At the r²SCAN level, niccolite (NiAs) (ε_biax = -1% in the (10-10) plane) shows a density of states within about 0.2 eV of the Fermi level of 0.491 states/eV per atom, a mean Fermi velocity of 5.966 10⁵ m/s, an energy relative to the unstrained cell of 1.766 meV/atom and a mean in-plane stress, positive in tension of -2.000 GPa. At the rev-vdW-DF2 level, monoclinic Sn₂Cu₃Ni₃ [No. 6] shows a density of states within about 0.2 eV of the Fermi level of 0.494 states/eV per atom.